Calculated properties

## trigonal WMoC [P3m1, No. 156], (11-20) facet, 4.6 Å slab
PET-MAD-S 1.6 (machine-learned potential) results
surface energy: 3.35 J/m²

## Hf3Ge2 [P4/mbm], (100) surface, 10.7 Å film
DFT-PBEsol results
surface energy: 2.38 J/m²

## monoclinic Ti2CuAl3 [Cm, No. 8], (010) facet, 3.8 Å slab
SevenNet-0 (machine-learned potential) results
surface energy: 1.66 J/m²

## rhombohedral InGa4P3As2 [R3m, No. 160], (11-20) facet, 7.9 Å slab
MACE-MPA-0 (machine-learned potential) results
surface energy: 0.58 J/m²

## TiIrO4 [Cmmm], (100) surface, 9.6 Å film
DFT-PBE results
remark: doubtful: it includes the strain energy of another functional's geometry
surface energy: 1.33 J/m²

## hexagonal MnZnO2 [P-6m2, No. 187], (11-20) facet, 5.3 Å slab
WC results
remark: not the ground state; doubtful: it includes the strain energy of another functional's geometry
surface energy: 1.09 J/m²

## α-MoSi2 [I4/mmm], (001) surface, 3.9 Å film
DFT-PBEsol results
surface energy: 2.58 J/m²

## norsethite BaMgC2O6 [R-3m, No. 166], (11-20) facet, 7.6 Å slab
PET-MAD-S 1.6+D3(BJ) (machine-learned potential) results
surface energy: 1.07 J/m²

## zinc-blende GaN [F-43m], (110) surface, 11.3 Å film
DFT-PBE results
surface energy: 1.71 J/m²

## Ga6P5As [C2], (100) surface, 17.6 Å film
MACE-MPA-0 (machine-learned potential) results
surface energy: 0.74 J/m²

## cubic Li2S, (110) facet, 6.0 Å slab
DFT-r2SCAN results
surface energy: 0.61 J/m²

## roquesite (CuInS2), (110) facet, 7.9 Å slab
DFT-PBE results
surface energy: 0.40 J/m²

## rhombohedral Ba2N [R-3m, No. 166], (10-11) facet, 10.1 Å slab
DFT-r2SCAN results
surface energy: 0.28 J/m²

## rhombohedral Bi [R-3m], (0001) surface, 11.6 Å film
PBEsol+SOC results
remark: doubtful: it includes the strain energy of another functional's geometry
surface energy: 0.26 J/m²
experimental value: Bi (phase not stated): mean surface energy 0.5 J/m² (513 K)

## fcc Ru, (001) facet, 13.1 Å slab
DFT-PBE results
remark: doubtful: it includes the strain energy of another functional's geometry
surface energy: 3.14 J/m²

## rhombohedral BaPb3 [R-3m, No. 166], (0001) facet, 5.7 Å slab
DFT-PBEsol results
surface energy: 0.39 J/m²

## CdZnSeTe [R3m], (11-20) surface, 10.9 Å film
Stillinger-Weber (force field) results
surface energy: 0.75 J/m²

## monoclinic Pb2SSe [P2/m, No. 10], (110) facet, 11.0 Å slab
DFT-r2SCAN results
surface energy: 0.41 J/m²

## monoclinic HfZrO4 [P2_1/m, No. 11], (010) facet, 3.6 Å slab
DFT (LDA) results
remark: doubtful: it includes the strain energy of another functional's geometry
surface energy: 1.16 J/m²

## monoclinic SiGe2N4 [P2_1/m, No. 11], (010) facet, 7.6 Å slab
optB86b-vdW results
remark: doubtful: it includes the strain energy of another functional's geometry
surface energy: 2.47 J/m²

## NbNi2In [P4/mmm], (110) surface, 4.4 Å film
PET-OMat-S (machine-learned potential) results
surface energy: 1.19 J/m²

## MgIn3 [I4/mmm], (100) surface, 6.9 Å film
PBE+D3(BJ) results
remark: doubtful: it includes the strain energy of another functional's geometry
surface energy: 0.72 J/m²

## orthorhombic Ta2NbSi6 [C222, No. 21], (001) facet, 6.6 Å slab
DFT-PBE results
surface energy: 2.37 J/m²

## monoclinic Pb2SnS2Se [Cm, No. 8], (010) facet, 8.5 Å slab
DFT-r2SCAN results
remark: doubtful: it includes the strain energy of another functional's geometry
surface energy: 0.23 J/m²

## Mg2Pt3O8 [R-3m], (0001) surface, 4.8 Å film
SevenNet-l3i5 (machine-learned potential) results
surface energy: 0.70 J/m²

## orthorhombic TiGeO4 [Cmmm, No. 65], (010) facet, 13.0 Å slab
DFT-PBE results
surface energy: 0.72 J/m²

## SnGeSSe [R3m], (11-20) surface, 6.0 Å film
PET-MAD-S 1.6 (machine-learned potential) results
surface energy: 0.39 J/m²

## trigonal Sc2InN3 [P-3m1, No. 164], (10-10) facet, 8.4 Å slab
rev-vdW-DF2 results
remark: doubtful: it includes the strain energy of another functional's geometry
surface energy: 3.04 J/m²

## MgZn3S2Se2 [P3m1], (11-20) surface, 9.8 Å film
DFT (LDA) results
remark: doubtful: it includes the strain energy of another functional's geometry
surface energy: 0.47 J/m²

## wurtzite GaAs, (10-10) facet, 13.9 Å slab
DFT-PBEsol results
surface energy: 0.58 J/m²
experimental value: GaAs (F-43m): surface energy 0.87 J/m² ((110) face, fracture energy, fracture experiments)

## orthorhombic Ni2GeSi [Pmc2_1, No. 26], (010) facet, 16.8 Å slab
DFT (LDA) results
surface energy: 2.38 J/m²

## rhombohedral SrMgSeTe [R3m, No. 160], (11-20) facet, 8.7 Å slab
MACE-MPA-0 (machine-learned potential) results
surface energy: 0.43 J/m²